{"formula": "Ir(111)-(2×2)-O (θ = 1/4, fcc sites)", "case": "surface Ir atom (bonded to 9 Ir, and to O of the adsorbate; 1.2 Å below the adsorbate-free surface's top heavy atom) beside intact adsorbed OH, areal coverage of 0.98 per square nanometer", "xc": "r2SCAN on r2SCAN+rVV10 geometries", "Bader atomic charge q(Ir) in the electronic ground state [e]": 0.29, "Bader charge on core-ionised Ir, counting the hole's positive charge [e]": 0.10}